Calculated properties

Cu2CoHfSe4 [I-42m] by LDA -> density of states within about 0.4 eV of the Fermi level 0.620 states/eV per atom, largest spin moment on one atom 1.832 μB
Mg6Zr2NbPb3 [C2/m] by vdW-DF-C09 -> density of states within about 0.4 eV of the Fermi level 0.556 states/eV per atom
ordered Hf0.5Zr2.5Rh2Cu [I4mm] by HISS -> density of states within about 0.4 eV of the Fermi level 0.569 states/eV per atom
LaAu4 [I4/mmm] by LDA -> density of states within about 0.4 eV of the Fermi level 0.381 states/eV per atom
ScFe [Pm-3m] by MS0 -> density of states within about 0.4 eV of the Fermi level 1.504 states/eV per atom, largest spin moment on one atom 0.000 μB
Ag10PtAu [Fmmm], +1.5% isotropic strain within the (100) plane by r2SCAN+SOC -> density of states within about 0.4 eV of the Fermi level 0.277 states/eV per atom
Nb3WS8 [R3m] by r2SCAN -> density of states within about 0.4 eV of the Fermi level 0.528 states/eV per atom
TaNi2 [Fd-3m] by LDA -> density of states within about 0.4 eV of the Fermi level 1.247 states/eV per atom